Computed values

When BaMn2F6 [P-31m] is calculated with r2SCAN+U, the E_VBM − E_VBM(opposite spin) is 3.44 eV and the opposite-spin CBM relative to the overall CBM is 0.63 eV.